[hybrid DFT (HSE06)] wurtzite AlN (P63mc), Ir on Al's site, charge +1, spin 1/2, about C1 symmetry, nucleus: Al with 4 N at 1.88 to 1.89 Å, 3.23 Å from the atom with the most spin: ²⁷Al CQ = 2.80 MHz, quadrupole asymmetry parameter = 0.66, net spin within the atom's Voronoi cell = 0.013 electrons, l = 0 projected spin population in the atom's PAW sphere = 0.002 electrons, p-projected spin magnetization within the atom's PAW sphere = 0.004 electrons, d-orbital spin population in the atom's PAW sphere = 0.003 electrons
[r2SCAN on HSE06 geometries] corundum (Al2O3), yttrium–carbon complex (Y_Al–C_O), charge -1, spin 1/2, about C1 symmetry, nucleus: Al with 5 O at 1.85 to 2.04 Å and 1 C at 1.91 Å, 1.91 Å from the atom with the most spin: ²⁷Al CQ = -14.3 MHz, net spin within the atom's Voronoi cell = 0.008 electrons